r2SCAN+rVV10 run on NaAg5Cl12 [P-1] finished: field gradient Vzz (Na) = 1.19 ×10²¹ V/m², field gradient's asymmetry (Na) = 0.38, quadrupole coupling size (Na) = 3.00 MHz, highest NQR line (Na) = 1.54 MHz
r2SCAN+rVV10 run on orthorhombic Cs₂AuTaSe₄ [Fddd] finished: field gradient Vzz (Cs) = -5.23 ×10²¹ V/m², field gradient's asymmetry (Cs) = 0.92, quadrupole coupling size (Cs) = 0.434 MHz, highest NQR line (Cs) = 0.085 MHz, field gradient Vzz (Ta) = -3.73 ×10²¹ V/m², field gradient's asymmetry (Ta) = 0.83
r²SCAN run on monoclinic NbRuPd [C2/m] finished: field gradient Vzz (Nb) = 4.00 ×10²¹ V/m², field gradient's asymmetry (Nb) = 0.24, quadrupole coupling size (Nb) = 30.9 MHz, highest NQR line (Nb) = 5.13 MHz, field gradient Vzz (Ru) = 8.89 ×10²¹ V/m², field gradient's asymmetry (Ru) = 0.05
r2SCAN+rVV10 run on Na2RaAs4 [C2/c] finished: field gradient Vzz (Na) = -0.44 ×10²¹ V/m², field gradient's asymmetry (Na) = 0.93, quadrupole coupling size (Na) = 1.11 MHz, highest NQR line (Na) = 0.630 MHz, field gradient Vzz (Ra) = 24.0 ×10²¹ V/m², field gradient's asymmetry (Ra) = 0.85
r²SCAN run on trigonal AgMnIrO₆ [P3̄1c] finished: field gradient Vzz (O) = -6.32 ×10²¹ V/m², field gradient's asymmetry (O) = 0.69, quadrupole coupling size (O) = 3.91 MHz, highest NQR line (O) = 1.09 MHz
r²SCAN run on tetragonal BaNiAuP [P4/nmm] finished: field gradient Vzz (Ba) = -12.9 ×10²¹ V/m², field gradient's asymmetry (Ba) = 0.00, quadrupole coupling size (Ba) = 73.8 MHz, highest NQR line (Ba) = 36.9 MHz, field gradient Vzz (Ni) = 0.59 ×10²¹ V/m², field gradient's asymmetry (Ni) = 0.00
r²SCAN run on CaPt2In7 [I4/mmm] finished: field gradient Vzz (Ca) = -0.17 ×10²¹ V/m², field gradient's asymmetry (Ca) = 0.00, quadrupole coupling size (Ca) = 0.168 MHz, highest NQR line (Ca) = 0.036 MHz
r²SCAN run on tetragonal Ca₂MnPt₇P₃ [I4̄m2] finished: field gradient Vzz (Ca) = 0.39 ×10²¹ V/m², field gradient's asymmetry (Ca) = 0.67, quadrupole coupling size (Ca) = 0.383 MHz, highest NQR line (Ca) = 0.078 MHz, field gradient Vzz (Mn) = 0.25 ×10²¹ V/m², field gradient's asymmetry (Mn) = 0.00
r²SCAN run on orthorhombic La₂ZnGe₃ [Pmm2] finished: field gradient Vzz (Zn) = 0.53 ×10²¹ V/m², field gradient's asymmetry (Zn) = 0.03, quadrupole coupling size (Zn) = 1.58 MHz, highest NQR line (Zn) = 0.473 MHz
r²SCAN run on orthorhombic NiRhGe₂ [Pmc2₁] finished: field gradient Vzz (Ni) = -2.07 ×10²¹ V/m², field gradient's asymmetry (Ni) = 0.26, quadrupole coupling size (Ni) = 8.13 MHz, highest NQR line (Ni) = 4.11 MHz, field gradient Vzz (Rh) = 3.93 ×10²¹ V/m², field gradient's asymmetry (Rh) = 0.43
r2SCAN+U run on monoclinic Sr₃CaV₄O₁₂ [Cm] finished: field gradient Vzz (Ca) = 2.00 ×10²¹ V/m², field gradient's asymmetry (Ca) = 0.21, quadrupole coupling size (Ca) = 1.97 MHz, highest NQR line (Ca) = 0.420 MHz
r2SCAN+rVV10 run on orthorhombic Ba₃Tl₄Sb₄ [Immm] finished: field gradient Vzz (Tl) = -15.8 ×10²¹ V/m², field gradient's asymmetry (Tl) = 0.74
r²SCAN run on Mg3Ag4Al [R-3m] finished: field gradient Vzz (Al) = 0.09 ×10²¹ V/m², field gradient's asymmetry (Al) = 0.00, quadrupole coupling size (Al) = 0.323 MHz, highest NQR line (Al) = 0.097 MHz
r²SCAN run on hexagonal Zr₂ZnN [P6₃/mmc] finished: field gradient Vzz (Zr) = 4.22 ×10²¹ V/m², field gradient's asymmetry (Zr) = 0.00, quadrupole coupling size (Zr) = 18.0 MHz, highest NQR line (Zr) = 5.39 MHz, field gradient Vzz (Zn) = -11.7 ×10²¹ V/m², field gradient's asymmetry (Zn) = 0.00
r²SCAN run on tetragonal Pd₅InS [P4/mmm] finished: field gradient Vzz (In) = -0.93 ×10²¹ V/m², field gradient's asymmetry (In) = 0.00, quadrupole coupling size (In) = 17.3 MHz, highest NQR line (In) = 2.88 MHz, field gradient Vzz (S) = 1.42 ×10²¹ V/m², field gradient's asymmetry (S) = 0.00
r²SCAN run on tetragonal Fe₂IrPt₉ [P4/mmm] finished: field gradient Vzz (Fe) = -0.97 ×10²¹ V/m², field gradient's asymmetry (Fe) = 0.52